{"compound": "SnGe5N8", "space_group": "Pm", "method": "r2SCAN", "unit-cell parameter a [Å]": 8.122, "b [Å]": 3.139, "length of lattice vector c [Å]": 8.208}
{"compound": "Al4C2Si", "space_group": "R-3m", "method": "PBE", "V/N [Å³/atom]": 14.3}
{"compound": "CdHgSTe", "space_group": "P3m1", "system": "(11-20) surface, 6.5 Å film", "method": "SevenNet-l3i5 (machine-learned potential)", "surface formation energy [J m⁻²]": 0.10}
{"compound": "AuCuCd2Pb2 intermetallic", "space_group": "F222", "method": "PET-MAD-S 1.6 (machine-learned potential)", "heat of formation [eV/atom]": 0.02}
{"compound": "NaLiAsPN4", "space_group": "I-4", "system": "neutral Li monovacancy, 32-atom cell, from the pure elements", "method": "SevenNet-0 (machine-learned potential)", "defect formation enthalpy ΔH_f [eV]": 3.23}
{"compound": "Al2PSb", "space_group": "Cm", "method": "LDA", "remark": "doubtful: it includes the strain energy of another functional's geometry", "heat of formation [eV/atom]": -0.33}
{"compound": "Mg3ZnSn2Si2O12", "space_group": "R3", "method": "PBEsol", "E_mix (ref. Zn2SnSiO6 and Mg2SnSiO6, both R3) [meV atom⁻¹]": -1.047}
{"compound": "ZnGePAs(11-20) surface", "space_group": "R3m", "system": "8.0 Å film", "method": "WC", "remark": "doubtful: it includes the strain energy of another functional's geometry", "surface formation energy [J m⁻²]": 0.58}
{"compound": "Ti2HfCN2", "space_group": "Imm2", "system": "(010) surface, 4.3 Å film", "method": "PBEsol", "DOS within ~0.2 eV of E_F [states/eV per atom]": 0.447}
{"compound": "Ti3O5 (titanium oxide)", "system": "(001) film, about 10 Å thick, with Hf for the outermost Ti", "method": "PBEsol", "work function [eV]": 2.62}
{"compound": "WMo3S8", "space_group": "Pmm2", "system": "neutral S vacancy (site 1 of 4), 24-atom cell", "method": "r²SCAN+D3(BJ)-ATM", "calculated maximum gap around the Fermi energy [eV]": 0.346, "calculated HOMO-LUMO gap [eV]": 0.346}
{"compound": "HfSnW2O10 (hafnium tin tungsten oxide)", "space_group": "Pm", "method": "r²SCANh", "calculated energy band gap [eV]": 2.70}